## gas-phase ligand-exchange reaction Ta(CH3)3Cl2 + Zn(C2H5)2 → Ta(C2H5)(CH3)2Cl2 + Zn(C2H5)(CH3)
ωB97X-D3(BJ) results
reaction entropy at 298 K and 1 bar: 12.7 J/(mol K)
zero-point contribution to the reaction enthalpy: 0.5 kJ/mol

## AlN (aluminum nitride), defect pair of a titanium atom occupying an aluminum lattice site and a zirconium atom occupying an aluminum lattice site, charge +1, spin 1/2, about Cs symmetry, nucleus: Al with 4 N at 1.87 to 1.90 Å, 3.16 Å from the atom with the most spin, mean of 2 alike
DD-PBE0 on HSE06 geometries results
remark: the isotropic part lacks core polarization
isotropic ²⁷Al hyperfine coupling a: 9.70 MHz
axial ²⁷Al hyperfine coupling b (A∥ = a + 2b): 0.87 MHz

## Si(110), with one F on each top Si atom, etch step (*Si)(*SiF)2SiF + HCl(g) → (*Si)(*SiF)SiClF + *SiHF (HCl breaking the Si-Si chain bond), 1.25 nm² cell
HSE06-D3(BJ)//r2SCAN+rVV10 results
remark: r2SCAN+rVV10 missed its lab check on barriers
activation barrier (from the adsorbed state): 2.02 eV
transition-state energy (relative to the separated reactants): 1.84 eV
reverse barrier: 1.64 eV
overall barrier (largest rise from any state to a later one): 2.02 eV

## amorphous In-Ga oxide (In:Ga = 3:1), O atom (bonded to 4 In; 3.17 Å from the defect) at interstitial H (charge +1; as a hydroxyl; nearest metals In at 2.7 Å, In at 2.7 Å, In at 2.8 Å, Ga at 3.1 Å and In at 3.5 Å)
LAK on r2SCAN geometries results
remark: such values missed their lab check; a learned potential made the glass; the sign means little, as η is near 1
quadrupole coupling C_Q of ¹⁷O: 2.97 MHz

## HfZrO4 (HZO) [Pc], defect pair of a magnesium atom occupying a hafnium lattice site and the hydrogen interstitial, total spin moment of 1 μB in the 0 charge state and 0 μB in the -1 charge state, with a metastable structure in the 0 charge state
DFT-HSE06 results
remark: one charge is never the lowest (negative U); such energies were too low in their lab check
vertical emission energy if radiative (electron capture at charge 0): 3.09 eV

## TaCl5 adsorbed on bare wurtzite ZnO(10-10), coverage 0.75 per nm², intact
RPBE-D3//r2SCAN+rVV10 results
remark: not checked against measurements; at best metastable, as a reacted form is lower in r2SCAN+rVV10; a bond of the surface opens
adsorption energy (negative if bound): -3.34 eV

## the reaction Zn(C2H5)2* → Zn(C2H5)* + C2H5* on Ru(0001) precovered with 15.7 Zn per nm², 1.02 nm² cell
RPBE//rev-vdW-DF2 results
energy of the transition state relative to the gas-phase reactant: 0.77 eV

## a-SnO2:H_i, sample #4 (156 atoms), Fermi level at the CBM, relative to ½H2
DFT-HSE06 results
remark: a learned potential made the glass; not checked against measurements
formation energy at the most stable site (charge +1): -1.97 eV
formation energy at the most stable site (charge -1, counting only the hydride at -1): 0.44 eV

## W2C (ditungsten carbide) [P-31m], indium hopping between interstitial positions
DFT-r2SCAN results
Bader charge of In (in the lowest state): 0.36 e
magnetic moment of In (in the lowest state): 0 μB
relaxation volume (in the lowest state): 18.7 Å³
shortest In-C distance (in the lowest state): 2.34 Å
shortest In-W distance (in the lowest state): 2.56 Å

## alpha-quartz SiO2 [P3221], Al on Si's site next to Sn on Si's site, charge 0, spin 1/2, about C1 symmetry, nucleus: Si with 4 O at 1.59 to 1.62 Å, 3.34 Å from the atom with the most spin
PBEsol on HSE06 geometries results
remark: HSE06, which gave the structure, may spread the hole too far
net spin on the atom (in its Voronoi cell): -0.001 electrons

## rutile GeO2 [P42/mnm], Ag on Ge's site, charge 0, spin 1/2, about D2h symmetry, nucleus: Ge with 6 O at 1.82 to 1.92 Å, 3.48 Å from the atom with the most spin, mean of 4 alike
DFT-HSE06 results
quadrupole coupling eQVzz/h of ⁷³Ge: 29.0 MHz
field-gradient asymmetry η: 0.41
net spin on the atom (in its Voronoi cell): 0.002 electrons
net p spin on the atom (in its PAW sphere): 0.001 electrons
net d spin on the atom (in its PAW sphere): 0.002 electrons

## TaN (tantalum nitride) [P-62m], fluorine hopping between interstitial positions, F takes an N lattice site and ejects that atom along the path, minimum over directions, near-isotropic
RPBE + harmonic transition-state theory on rescaled r2SCAN geometries and vibrations results
remark: not checked against measurements; a lower path may have been missed
log10 of the diffusivity in m²/s (100 °C): -60.7
log10 of the diffusivity in m²/s (400 °C): -36.2
log10 of the diffusivity in m²/s (800 °C): -24.8
activation energy of diffusion (Arrhenius slope at 400 °C): 4.08 eV
log10 of the diffusion prefactor D0 in m²/s (400 °C): -5.6

## aqueous cleavage of the Sn-O bond of Sn(CH3)(OH)2-OSn(OH)2CH3 (a cluster model of a tin-oxo resist) by acetic acid, 1 M etchant, 3 more waters treated explicitly, bond from the metal to the incoming group forms first
LC-ωPBE-D3(BJ)/SMD//B3LYP-D4 results
remark: this method missed its lab check; the vibrations don't confirm a saddle; includes the metal's uptake of water; the metal may hold too few waters; forms with a further bridge, which can be much lower, were left out
Gibbs energy of the first transition state relative to the separated reactants (Sn-O forms and H transfer, 25 °C): -9.0 kJ/mol

## RhSi [Pnma], S migration by the interstitial mechanism, on the way S takes a site of Si and pushes that atom out, at the highest saddle for diffusion along [010], S next to 3 Si and 4 Rh, host Si displaced off the lattice sites
DFT-r2SCAN results
vibrational energy ħω of S in the fixed host (lower of two modes across the path): 33 meV
vibrational energy ħω of S in the fixed host (higher of two modes across the path): 47 meV

## the aqueous cleavage of the Si-O bond of Si(NH2)2(OH)-OSiH3 (a cluster model of silicon oxynitride) by water, 3 further explicit waters, in pure water, a second alternative to the lowest path found, associative path
r2SCAN-D4/SMD//B3LYP-D4 results
remark: this method missed its lab check
Gibbs energy barrier at 25 °C (largest rise from the reactants or any minimum reached first): 64.6 kJ/mol

## reaction (EtCp)* → cyclo[C(CH2CH2)CHCHCHCH]* + H* on Al/Ru-terminated RuAl(110)
r2SCAN+rVV10//rev-vdW-DF2 results
remark: not checked against measurements; the slab's lower magnetic state isn't used
reaction energy (each species adsorbed separately): -0.39 eV

## Al2O3 on 4H-SiC(0001), O atom (bonded to 4 Al at 1.78 to 2.13 Å; 3.4 Å from the defect's centre; 5.1 Å into the amorphous Al2O3 from the interface at the C face (000-1) of 4H-SiC) at an O vacancy (charge +2; 5.3 Å into the amorphous Al2O3 from the interface at the C face (000-1) of 4H-SiC) in a stack
HSE06 ΔSCF results
remark: atoms' shifts narrowly missed their lab check; one small model of the interface; includes a wider rearrangement of the stack
core-level O 1s binding-energy shift (relative to the same atom without the defect): 1.00 eV

## amorphous In-Ga-O with In:Ga = 1:1, O atom (neighbours Ga at 1.90 Å (which has 4 O), Ga at 1.93 Å (4 O), Ga at 1.98 Å (5 O); 2.38 Å from the defect) at an O vacancy (charge 0; the missing O was bonded to 3 Ga; nearest metals Ga at 1.5 Å, Ga at 1.6 Å, Ga at 2.4 Å, In at 3.4 Å and Ga at 3.4 Å), broadening width 1 eV, energies corrected to reproduce the experimental peak in ZnO
r2SCAN with a full core hole results
remark: such values missed their lab check; a learned potential made the glass
onset of the O K-edge absorption (where the cross-section reaches 0.25 Mb): 532.58 eV
centroid of the O K-edge absorption (over 528 to 548 eV): 538.41 eV
peak energy of the O K-edge absorption (the only peak): 535.7 eV

## gas-phase oxidative addition WCp2 + PH3 → WH(PH2)Cp2
transition-state theory with Eckart tunneling on ωB97M-V//ωB97X-D3(BJ) results
remark: this method missed its lab check on rates; needs a change of spin, so may be far slower; may be far slower at low pressure; a path in another spin may be far faster; strong spin-orbit coupling is left out
log10 of the reaction probability per collision (100 °C, triplet path, high-pressure limit): -19.4
log10 of the reaction probability per collision (200 °C, triplet path, high-pressure limit): -16.1
log10 of the reaction probability per collision (300 °C, triplet path, high-pressure limit): -13.8
log10 of the reaction probability per collision (400 °C, triplet path, high-pressure limit): -12.3

## intermediate of the gas-phase ligand exchange Hf(CH3O)4 + SiH3N(CH3)2 → Hf(N(CH3)2)(CH3O)3 + SiH3OCH3, on the singlet surface, new bonds made with the old ones still present
PW6B95-D3(BJ)//ωB97X-D3(BJ) results
remark: not checked against measurements
enthalpy at 298 K relative to the separated reactants: -49.4 kJ/mol

## gas-phase ligand-exchange reaction CuI + SiCl4 → CuCl + SiCl3I
transition-state theory with Eckart tunneling on ωB97M-V//ωB97X-D3(BJ) results
remark: not checked against measurements
log10 of the rate constant in cm³ molecule⁻¹ s⁻¹ (100 °C, high-pressure limit): -22.2
log10 of the rate constant in cm³ molecule⁻¹ s⁻¹ (200 °C, high-pressure limit): -20.4
log10 of the rate constant in cm³ molecule⁻¹ s⁻¹ (300 °C, high-pressure limit): -19.2
log10 of the rate constant in cm³ molecule⁻¹ s⁻¹ (400 °C, high-pressure limit): -18.3

## initially clean Al(110) surface with O at a coverage of 2.2 × 10¹⁴ cm⁻², recoil ejection of Al from the surface, Al launched straight out along the surface normal, 6×Al-Al + 2×Al-O bonds, 1.29 Å under the highest atom, A = 0.90 nm², T = 0 K
DFT-r2SCAN results
remark: this method missed its lab check on differences between elements' cohesive energies
frozen-atom removal energy (to take neutral Al far away with every atom frozen): 5.37 eV

## the Σ7 (321)[-111] symmetric tilt grain boundary in rock-salt HfN
PBEsol + spin-orbit coupling + Landauer transport results
remark: the same calculation in r2SCAN missed its lab check on pure metals' clean boundaries
specific resistance: 1.51 fΩ m²
mean electron reflection probability: 63.2 %
Landauer conductance per area: 0.4175 ×10¹⁵ S/m²

## reaction Mo(N(CH3)2)4(NH)* + H* → Mo(N(CH3)2)3(NH)* + HN(CH3)2* on Mo/N-terminated β-Mo2N(001)
harmonic transition-state theory on RPBE//rev-vdW-DF2 results
log10 of the forward rate constant in s⁻¹ (200 °C, per site at unit coverages): 1.3
log10 of the forward rate constant in s⁻¹ (300 °C, per site at unit coverages): 3.5
log10 of the forward rate constant in s⁻¹ (400 °C, per site at unit coverages): 5.0
log10 of the backward rate constant in s⁻¹ (300 °C, per site at unit coverages): -9.4